Simulation summary

Calculations on electrons in Na2TiF6 in P321 with r2SCAN+SOC (remark: The electrons are so heavy that they may hop rather than move in bands, which the calculation assumes) yield a (PF/τ)_max (300 K) of 0.70 ×10¹⁰ W/(m K² s), a (PF/τ)_max (600 K) of 0.53 ×10¹⁰ W/(m K² s) and a (PF/τ)_max (900 K) of 0.39 ×10¹⁰ W/(m K² s).